According to PBE+U, Pb2CdV2O8 [P21/m] has a cell volume per atom of 16.8 Å³/atom.